Computed values

Formula  Space group  Method  Remark  Result
SnPt2STe2Se3  Cm  rVV10  doubtful: it relaxed to a cell whose proportions differ from the given one's by over 8%  volume 24.9 Å³ per atom
Sr₂Zn₇Al intermetallic  C222, #21  HSE03  -  density of states within about 0.4 eV of the Fermi level 0.438 states/eV per atom
Ti₅ZnAl₂ intermetallic  C2/m, #12  PBEsol  doubtful: it relaxed to a cell whose proportions differ from the given one's by over 8%  density of states within about 0.4 eV of the Fermi level 0.970 states/eV per atom
ordered HfS₁.₂₅Te₀.₇₅  Pm, #6  r2SCANh  -  theoretical widest gap near the Fermi level 0.368 eV; theoretical gap between filled and empty levels 0.368 eV